Calculated properties

F on O's site next to a vacancy of Hf in HfO2 (Pca21) was studied in DFT (r2SCAN) (remark: the host may rearrange around F_O–v_Hf(0); F_O–v_Hf can rearrange into a lower defect; the host may rearrange around v_Hf(-1); v_Hf can rearrange into a lower defect), where its pairing energy (isolated defects minus complex) for F_O^{+1} + V_Hf^{-1} -> (F_O–V_Hf)^{0} equals 0.98 eV.